Relaxed structures from a DFT study of PF3 adsorbed on Si-terminated PtSi(011) (axes b < a < c) precovered with 10.1 Si per nm²

They can include metastable forms and reference structures, such as a clean host or a free molecule. Learned potentials proposed many of the starting structures, and made any amorphous part.

A slab (F3PPt48Si64), relaxed in rev-vdW-DF2 with the first 48 atoms held:
116
Lattice="13.2958 0 0 -5.9615 11.8844 0 0 0 27.5" pbc="T T F"
Si 6.135 1.099 6
Si 12.101 1.52 6
Si 1.321 4.07 6
Si 7.286 4.491 6
Si -3.494 7.041 6
Si 2.472 7.462 6
Si 4.988 10.012 6
Si -2.342 10.433 6
Pt 3.877 0.831 6.859
Pt 8.06 2.352 6.859
Pt -0.938 3.802 6.859
Pt 3.245 5.323 6.859
Pt 7.544 6.773 6.859
Pt -1.569 8.294 6.859
Pt 2.729 9.744 6.859
Pt 6.912 11.265 6.859
Pt 10.164 0.376 7.21
Pt 1.167 1.826 7.21
Pt 5.35 3.347 7.21
Pt 9.648 4.797 7.21
Pt 0.535 6.318 7.21
Pt 4.834 7.768 7.21
Pt -4.279 9.289 7.21
Pt 0.019 10.739 7.21
Si 7.906 0.108 8.069
Si 10.422 2.658 8.069
Si 3.091 3.079 8.069
Si 5.607 5.629 8.069
Si -1.723 6.051 8.069
Si 0.793 8.601 8.069
Si 6.758 9.022 8.069
Si -4.021 11.572 8.069
Si 4.608 0.151 9.099
Si 7.124 2.701 9.099
Si -0.206 3.122 9.099
Si 2.31 5.672 9.099
Si 8.275 6.093 9.099
Si -2.505 8.643 9.099
Si 3.461 9.065 9.099
Si 5.977 11.615 9.099
Pt 0.567 0.984 9.958
Pt 4.866 2.433 9.958
Pt 9.049 3.955 9.958
Pt 0.051 5.405 9.958
Pt 4.234 6.926 9.958
Pt 8.533 8.376 9.958
Pt -0.58 9.897 9.958
Pt 3.719 11.347 9.958
Pt 6.963 0.453 10.348
Pt 11.158 1.998 10.279
Pt 2.171 3.446 10.28
Pt 6.346 4.96 10.289
Pt -2.653 6.41 10.273
Pt 1.536 7.93 10.271
Pt 5.844 9.387 10.286
Pt -3.272 10.919 10.313
Si 8.887 1.699 11.217
Si -1.916 4.257 11.204
Si 4.099 4.639 11.217
Si 6.596 7.218 11.204
Si -0.713 7.62 11.175
Si 1.778 10.191 11.206
Si 7.758 10.629 11.204
Si 2.866 1.313 11.259
Si -0.38 1.238 12.238
Si 5.463 1.642 12.236
Si 8.067 4.187 12.204
Si 0.684 4.685 12.202
Si 3.314 7.121 12.209
Si 9.198 7.655 12.243
Si -1.582 10.129 12.184
Si 4.399 10.594 12.199
Pt 10.613 1.006 12.889
Pt 1.462 2.598 12.943
Pt 5.815 3.937 12.923
Pt 9.961 5.479 12.889
Pt 1.046 6.968 12.923
Pt 5.216 8.406 12.893
Pt -3.845 9.955 12.978
Pt 0.32 11.342 13.03
Pt -1.72 7.869 13.416
Pt 6.7 10.89 13.444
Pt 7.888 1.973 13.514
Pt -1.253 3.506 13.478
Pt 3.138 4.947 13.507
Pt 7.286 6.476 13.54
Pt 2.588 9.439 13.485
Pt 3.451 0.608 13.576
Si 0.265 9.123 14.247
Si 7.631 8.781 14.325
Si 4.019 2.766 14.546
Si 9.74 3.397 14.494
Si -0.782 5.683 14.505
Si 4.97 6.281 14.513
Si 2.745 11.714 14.499
Si 1.323 0.039 14.704
Si 10.907 0.282 15.249
Si 0.458 2.254 15.194
Si 1.478 5.942 15.238
Si -1.015 11.405 15.152
Si 6.302 2.967 15.255
Si 8.931 5.568 15.253
Si 4.061 8.377 15.259
Si -2.255 9.213 15.478
Si 5.682 10.009 15.729
Si 2.241 3.754 15.811
Si -2.366 6.839 15.839
Si 6.939 0.741 15.912
Si 11.498 2.465 15.999
Si 6.661 5.253 15.985
Si 1.777 8.241 15.988
Si -4.416 9.942 16.003
F 7.046 8.185 17.516
P 7.137 9.887 17.519
F 7.205 11.587 17.671
F 6.752 9.834 19.066

A slab (F3PPt48Si64), relaxed in rev-vdW-DF2 with the first 48 atoms held:
116
Lattice="13.2958 0 0 -5.9615 11.8844 0 0 0 27.5" pbc="T T F"
Si 6.135 1.099 6
Si 12.101 1.52 6
Si 1.321 4.07 6
Si 7.286 4.491 6
Si -3.494 7.041 6
Si 2.472 7.462 6
Si 4.988 10.012 6
Si -2.342 10.433 6
Pt 3.877 0.831 6.859
Pt 8.06 2.352 6.859
Pt -0.938 3.802 6.859
Pt 3.245 5.323 6.859
Pt 7.544 6.773 6.859
Pt -1.569 8.294 6.859
Pt 2.729 9.744 6.859
Pt 6.912 11.265 6.859
Pt 10.164 0.376 7.21
Pt 1.167 1.826 7.21
Pt 5.35 3.347 7.21
Pt 9.648 4.797 7.21
Pt 0.535 6.318 7.21
Pt 4.834 7.768 7.21
Pt -4.279 9.289 7.21
Pt 0.019 10.739 7.21
Si 7.906 0.108 8.069
Si 10.422 2.658 8.069
Si 3.091 3.079 8.069
Si 5.607 5.629 8.069
Si -1.723 6.051 8.069
Si 0.793 8.601 8.069
Si 6.758 9.022 8.069
Si -4.021 11.572 8.069
Si 4.608 0.151 9.099
Si 7.124 2.701 9.099
Si -0.206 3.122 9.099
Si 2.31 5.672 9.099
Si 8.275 6.093 9.099
Si -2.505 8.643 9.099
Si 3.461 9.065 9.099
Si 5.977 11.615 9.099
Pt 0.567 0.984 9.958
Pt 4.866 2.433 9.958
Pt 9.049 3.955 9.958
Pt 0.051 5.405 9.958
Pt 4.234 6.926 9.958
Pt 8.533 8.376 9.958
Pt -0.58 9.897 9.958
Pt 3.719 11.347 9.958
Pt 6.974 0.459 10.335
Pt 11.155 1.998 10.276
Pt 2.17 3.451 10.279
Pt 6.338 4.949 10.282
Pt -2.642 6.413 10.28
Pt 1.547 7.937 10.275
Pt 5.84 9.393 10.284
Pt -3.286 10.911 10.329
Si 2.879 1.303 11.249
Si 8.887 1.7 11.225
Si -1.907 4.256 11.211
Si 4.082 4.657 11.23
Si 6.575 7.216 11.179
Si -0.691 7.618 11.175
Si 1.773 10.199 11.229
Si 7.754 10.635 11.245
Si -0.409 1.243 12.222
Si 5.436 1.632 12.215
Si 8.063 4.167 12.21
Si 0.688 4.697 12.217
Si 3.333 7.153 12.23
Si 9.214 7.625 12.198
Si -1.554 10.119 12.173
Si 4.409 10.615 12.222
Pt 10.601 1.031 12.896
Pt 1.455 2.566 12.899
Pt 5.783 3.89 12.898
Pt 9.972 5.476 12.894
Pt 1.064 6.971 12.938
Pt 5.265 8.469 12.939
Pt -3.785 9.898 13.016
Pt 0.302 11.397 13
Pt -1.667 7.846 13.414
Pt 7.902 1.979 13.54
Pt -1.237 3.557 13.516
Pt 3.126 4.959 13.54
Pt 7.237 6.352 13.482
Pt 2.569 9.45 13.498
Pt 6.714 10.946 13.541
Pt 3.459 0.584 13.605
Si 7.569 8.659 14.079
Si 0.228 9.184 14.339
Si 3.983 2.778 14.545
Si 9.724 3.414 14.515
Si 2.77 11.713 14.512
Si 1.248 0.388 14.593
Si -0.791 5.754 14.556
Si 4.958 6.28 14.556
Si 0.418 2.537 15.242
Si 6.278 2.951 15.249
Si 8.901 5.563 15.239
Si -1.031 11.281 15.16
Si 10.966 0.281 15.26
Si 1.489 6.024 15.271
Si 4.201 8.465 15.263
Si -2.667 9.306 15.299
Si -2.485 6.93 15.814
Si -5.008 10.129 15.812
Si 6.913 0.711 15.882
Si 2.289 3.88 15.93
Si 11.446 2.496 16.012
Si 6.652 5.231 15.979
Si 1.879 8.325 15.963
Si 5.843 10.124 16.006
P 3.328 0.945 17.946
F 1.973 1.389 18.662
F -2.446 11.446 18.722
F 4.333 1.814 18.825

A slab (F3PPt48Si64), relaxed in rev-vdW-DF2 with the first 48 atoms held:
116
Lattice="13.2958 0 0 -5.9615 11.8844 0 0 0 27.5" pbc="T T F"
Si 6.135 1.099 6
Si 12.101 1.52 6
Si 1.321 4.07 6
Si 7.286 4.491 6
Si -3.494 7.041 6
Si 2.472 7.462 6
Si 4.988 10.012 6
Si -2.342 10.433 6
Pt 3.877 0.831 6.859
Pt 8.06 2.352 6.859
Pt -0.938 3.802 6.859
Pt 3.245 5.323 6.859
Pt 7.544 6.773 6.859
Pt -1.569 8.294 6.859
Pt 2.729 9.744 6.859
Pt 6.912 11.265 6.859
Pt 10.164 0.376 7.21
Pt 1.167 1.826 7.21
Pt 5.35 3.347 7.21
Pt 9.648 4.797 7.21
Pt 0.535 6.318 7.21
Pt 4.834 7.768 7.21
Pt -4.279 9.289 7.21
Pt 0.019 10.739 7.21
Si 7.906 0.108 8.069
Si 10.422 2.658 8.069
Si 3.091 3.079 8.069
Si 5.607 5.629 8.069
Si -1.723 6.051 8.069
Si 0.793 8.601 8.069
Si 6.758 9.022 8.069
Si -4.021 11.572 8.069
Si 4.608 0.151 9.099
Si 7.124 2.701 9.099
Si -0.206 3.122 9.099
Si 2.31 5.672 9.099
Si 8.275 6.093 9.099
Si -2.505 8.643 9.099
Si 3.461 9.065 9.099
Si 5.977 11.615 9.099
Pt 0.567 0.984 9.958
Pt 4.866 2.433 9.958
Pt 9.049 3.955 9.958
Pt 0.051 5.405 9.958
Pt 4.234 6.926 9.958
Pt 8.533 8.376 9.958
Pt -0.58 9.897 9.958
Pt 3.719 11.347 9.958
Pt 6.972 0.458 10.337
Pt 11.155 1.997 10.274
Pt 2.171 3.449 10.281
Pt 6.338 4.949 10.28
Pt -2.641 6.415 10.279
Pt 1.547 7.937 10.276
Pt 5.84 9.393 10.284
Pt -3.286 10.912 10.331
Si 8.887 1.7 11.222
Si -1.905 4.255 11.208
Si 4.082 4.657 11.228
Si 6.576 7.216 11.179
Si -0.691 7.619 11.174
Si 1.769 10.2 11.23
Si 7.753 10.636 11.243
Si 2.879 1.302 11.256
Si -0.408 1.244 12.223
Si 5.43 1.636 12.219
Si 8.063 4.169 12.208
Si 0.688 4.694 12.217
Si 3.333 7.151 12.229
Si 9.217 7.629 12.201
Si -1.553 10.123 12.174
Si 4.406 10.612 12.22
Pt 10.599 1.027 12.891
Pt 1.458 2.566 12.905
Pt 5.784 3.894 12.895
Pt 9.973 5.475 12.885
Pt 1.063 6.967 12.936
Pt 5.263 8.466 12.939
Pt -3.784 9.906 13.021
Pt 0.299 11.404 13.011
Pt -1.665 7.844 13.413
Pt 7.902 1.982 13.534
Pt -1.238 3.55 13.511
Pt 3.125 4.959 13.535
Pt 7.239 6.355 13.481
Pt 2.564 9.447 13.494
Pt 6.708 10.945 13.536
Pt 3.454 0.589 13.621
Si 7.568 8.662 14.079
Si 0.226 9.183 14.339
Si 9.723 3.415 14.507
Si -0.794 5.753 14.547
Si 2.765 11.712 14.508
Si 1.241 0.382 14.6
Si 3.978 2.785 14.558
Si 4.958 6.279 14.554
Si 0.416 2.531 15.243
Si 6.279 2.957 15.242
Si 8.905 5.566 15.236
Si -1.038 11.28 15.169
Si 10.96 0.272 15.255
Si 1.483 6.015 15.271
Si 4.197 8.462 15.262
Si -2.672 9.307 15.293
Si -2.484 6.931 15.817
Si -5.01 10.127 15.816
Si 6.905 0.71 15.867
Si 2.285 3.874 15.939
Si 11.44 2.487 15.998
Si 6.657 5.234 15.977
Si 1.874 8.316 15.959
Si 5.84 10.119 16.007
F -0.409 4.957 18.233
P -1.98 4.841 18.515
F 11.392 3.659 19.587
F -2.072 6.044 19.566

A slab (F3PPt48Si64), relaxed in rev-vdW-DF2 with the first 48 atoms held:
116
Lattice="13.2958 0 0 -5.9615 11.8844 0 0 0 27.5" pbc="T T F"
Si 6.135 1.099 6
Si 12.101 1.52 6
Si 1.321 4.07 6
Si 7.286 4.491 6
Si -3.494 7.041 6
Si 2.472 7.462 6
Si 4.988 10.012 6
Si -2.342 10.433 6
Pt 3.877 0.831 6.859
Pt 8.06 2.352 6.859
Pt -0.938 3.802 6.859
Pt 3.245 5.323 6.859
Pt 7.544 6.773 6.859
Pt -1.569 8.294 6.859
Pt 2.729 9.744 6.859
Pt 6.912 11.265 6.859
Pt 10.164 0.376 7.21
Pt 1.167 1.826 7.21
Pt 5.35 3.347 7.21
Pt 9.648 4.797 7.21
Pt 0.535 6.318 7.21
Pt 4.834 7.768 7.21
Pt -4.279 9.289 7.21
Pt 0.019 10.739 7.21
Si 7.906 0.108 8.069
Si 10.422 2.658 8.069
Si 3.091 3.079 8.069
Si 5.607 5.629 8.069
Si -1.723 6.051 8.069
Si 0.793 8.601 8.069
Si 6.758 9.022 8.069
Si -4.021 11.572 8.069
Si 4.608 0.151 9.099
Si 7.124 2.701 9.099
Si -0.206 3.122 9.099
Si 2.31 5.672 9.099
Si 8.275 6.093 9.099
Si -2.505 8.643 9.099
Si 3.461 9.065 9.099
Si 5.977 11.615 9.099
Pt 0.567 0.984 9.958
Pt 4.866 2.433 9.958
Pt 9.049 3.955 9.958
Pt 0.051 5.405 9.958
Pt 4.234 6.926 9.958
Pt 8.533 8.376 9.958
Pt -0.58 9.897 9.958
Pt 3.719 11.347 9.958
Pt 6.973 0.459 10.336
Pt 11.156 1.998 10.275
Pt 2.17 3.45 10.279
Pt 6.338 4.95 10.279
Pt -2.642 6.414 10.28
Pt 1.546 7.937 10.275
Pt 5.839 9.393 10.283
Pt -3.286 10.911 10.332
Si 8.888 1.699 11.226
Si -1.906 4.256 11.208
Si 4.081 4.658 11.227
Si 6.575 7.216 11.179
Si -0.692 7.619 11.175
Si 1.77 10.2 11.23
Si 7.754 10.634 11.243
Si 2.88 1.302 11.255
Si -0.406 1.245 12.223
Si 5.433 1.632 12.217
Si 8.064 4.169 12.209
Si 0.691 4.697 12.217
Si 3.331 7.154 12.229
Si 9.216 7.628 12.2
Si -1.555 10.12 12.174
Si 4.405 10.617 12.222
Pt 10.603 1.031 12.894
Pt 1.461 2.567 12.902
Pt 5.784 3.892 12.889
Pt 9.974 5.474 12.892
Pt 1.062 6.973 12.939
Pt 5.262 8.469 12.938
Pt -3.785 9.901 13.023
Pt 0.298 11.401 13.006
Pt -1.669 7.844 13.414
Pt 7.905 1.981 13.543
Pt -1.235 3.556 13.512
Pt 3.123 4.962 13.535
Pt 7.237 6.354 13.479
Pt 2.564 9.452 13.498
Pt 6.71 10.945 13.533
Pt 3.457 0.584 13.619
Si 7.564 8.661 14.078
Si 0.226 9.183 14.341
Si 3.976 2.784 14.55
Si 9.726 3.415 14.505
Si 2.767 11.714 14.517
Si 1.246 0.377 14.598
Si -0.79 5.752 14.554
Si 4.955 6.282 14.552
Si 0.428 2.532 15.238
Si 6.272 2.958 15.231
Si 8.901 5.56 15.236
Si -1.036 11.272 15.168
Si 10.963 0.279 15.259
Si 1.491 6.018 15.27
Si 4.198 8.466 15.263
Si -2.671 9.297 15.303
Si -2.485 6.922 15.816
Si -5.008 10.123 15.815
Si 6.897 0.713 15.869
Si 2.294 3.876 15.94
Si 11.456 2.494 15.994
Si 6.649 5.232 15.972
Si 1.878 8.319 15.961
Si 5.842 10.123 16.002
P 8.637 2.909 18.091
F 9.291 1.618 18.765
F 9.481 4.008 18.885
F 7.329 2.971 19.008

A slab (F3PPt48Si64), relaxed in rev-vdW-DF2 with the first 48 atoms held:
116
Lattice="13.2958 0 0 -5.9615 11.8844 0 0 0 27.5" pbc="T T F"
Si 6.135 1.099 6
Si 12.101 1.52 6
Si 1.321 4.07 6
Si 7.286 4.491 6
Si -3.494 7.041 6
Si 2.472 7.462 6
Si 4.988 10.012 6
Si -2.342 10.433 6
Pt 3.877 0.831 6.859
Pt 8.06 2.352 6.859
Pt -0.938 3.802 6.859
Pt 3.245 5.323 6.859
Pt 7.544 6.773 6.859
Pt -1.569 8.294 6.859
Pt 2.729 9.744 6.859
Pt 6.912 11.265 6.859
Pt 10.164 0.376 7.21
Pt 1.167 1.826 7.21
Pt 5.35 3.347 7.21
Pt 9.648 4.797 7.21
Pt 0.535 6.318 7.21
Pt 4.834 7.768 7.21
Pt -4.279 9.289 7.21
Pt 0.019 10.739 7.21
Si 7.906 0.108 8.069
Si 10.422 2.658 8.069
Si 3.091 3.079 8.069
Si 5.607 5.629 8.069
Si -1.723 6.051 8.069
Si 0.793 8.601 8.069
Si 6.758 9.022 8.069
Si -4.021 11.572 8.069
Si 4.608 0.151 9.099
Si 7.124 2.701 9.099
Si -0.206 3.122 9.099
Si 2.31 5.672 9.099
Si 8.275 6.093 9.099
Si -2.505 8.643 9.099
Si 3.461 9.065 9.099
Si 5.977 11.615 9.099
Pt 0.567 0.984 9.958
Pt 4.866 2.433 9.958
Pt 9.049 3.955 9.958
Pt 0.051 5.405 9.958
Pt 4.234 6.926 9.958
Pt 8.533 8.376 9.958
Pt -0.58 9.897 9.958
Pt 3.719 11.347 9.958
Pt 6.964 0.457 10.347
Pt 11.156 1.999 10.28
Pt 2.173 3.445 10.281
Pt 6.346 4.961 10.289
Pt -2.656 6.41 10.268
Pt 1.538 7.928 10.267
Pt 5.842 9.384 10.284
Pt -3.277 10.911 10.344
Si 8.884 1.703 11.219
Si -1.916 4.26 11.204
Si 4.097 4.64 11.221
Si 6.593 7.22 11.206
Si -0.709 7.617 11.159
Si 1.774 10.192 11.193
Si 7.763 10.622 11.196
Si 2.868 1.31 11.273
Si -0.388 1.244 12.224
Si 5.45 1.641 12.241
Si 8.067 4.189 12.207
Si 0.684 4.689 12.203
Si 3.324 7.121 12.212
Si -1.583 10.136 12.184
Si 4.392 10.607 12.193
Si 9.193 7.668 12.252
Pt 10.601 1.025 12.892
Pt 1.45 2.595 12.934
Pt 5.813 3.931 12.919
Pt 9.961 5.487 12.886
Pt 1.056 6.966 12.922
Pt 5.218 8.42 12.903
Pt 0.319 11.353 13.024
Pt -3.825 9.954 13.06
Pt -1.698 7.854 13.391
Pt 6.687 10.908 13.395
Pt 7.894 1.976 13.527
Pt -1.254 3.511 13.482
Pt 3.137 4.945 13.517
Pt 7.279 6.477 13.54
Pt 2.576 9.443 13.459
Pt 3.436 0.633 13.611
Si 0.259 9.134 14.238
Si 7.554 8.785 14.352
Si 9.74 3.395 14.504
Si -0.786 5.688 14.512
Si 4.953 6.301 14.526
Si 2.784 11.709 14.49
Si 4.022 2.784 14.567
Si 1.282 0.061 14.702
Si -0.997 11.435 15.148
Si 10.978 0.2 15.23
Si 0.46 2.298 15.194
Si 8.941 5.578 15.244
Si 1.474 5.949 15.238
Si 4.068 8.429 15.248
Si 6.309 2.982 15.261
Si -2.283 9.264 15.394
Si 2.253 3.779 15.848
Si -2.37 6.873 15.827
Si 5.805 9.952 15.798
Si 6.974 0.752 15.906
Si 11.486 2.416 15.97
Si 6.671 5.272 15.978
Si 1.777 8.255 15.965
Si -4.436 9.927 15.998
P 7.329 9.746 17.817
F 6.649 8.357 18.199
F 6.508 10.852 18.631
F 8.431 9.633 19.004
